Simulation summary

- tetragonal AgBi2La [P4/nmm]: DFT-HSE06 bulk modulus 58 GPa
- orthorhombic Al2Co3Ge [Cmmm]: DFT-PBEsol bulk modulus 196 GPa
- monoclinic Pt2S4Se2Zr [Cm]: rev-vdW-DF2 bulk modulus 41 GPa
- tetragonal Se2Ti3 [I4/mmm]: BEEF-vdW bulk modulus 45 GPa